Computed values

Calculations on CuO3Ra2 (Cmcm, #63) with r²SCAN+U with independent particles and r²SCAN+U's gap, where absorption reaches 1 per μm (remark: by direct transitions alone, 0.08 eV above the indirect gap) yield an absorption onset (α = 1 μm⁻¹) of 1.52 eV.